Simulation summary

Q: What does r²SCAN+rVV10 give for RbNaCeS3 in P21/m?
A: The hole mass (along b) is 1.9 m_e and the hole mass (at 6° from [10−1]) is 10 m_e.